{"compound": "Ru(0001) slab with an ordered (2×2) overlayer of O adatoms in threefold hcp positions (¼ monolayer)", "system": "surface Ru atom (bonded to 9 Ru, and to F of the adsorbate; 1.2 Å below the adsorbate-free surface's top heavy atom; one of 2 alike) beside reacted F2 (split into 2 × F (on Ru)), adsorbate coverage of 0.99 per nm²", "method": "RPBE ΔSCF on r2SCAN+rVV10 geometries", "remark": "its lab check passed, but had no case like this; other products may be lower", "core-level Ru 3d5/2 binding energy (from the Fermi level, calibrated to one measured line) [eV]": 280.06, "core-level Ru 3d5/2 binding-energy shift (relative to the substrate's own line) [eV]": 0.06}
{"compound": "bare, unpassivated (110) RuAl", "system": "surface Ru atom (bonded to 6 Al and 4 Ru, and to C of the adsorbate; level with the adsorbate-free surface's top heavy atom; one of 2 alike) beside reacted CF (split into C (on Al and Ru) and F (on Al and Ru)), adsorbate coverage of 1.00 per nm²", "method": "RPBE ΔSCF on r2SCAN+rVV10 geometries", "remark": "its lab check passed, but had no case like this; its calibration, in a metal, may not carry over; other products may be lower", "core-level Ru 3d5/2 binding energy (from the Fermi level, calibrated to one measured line) [eV]": 279.18}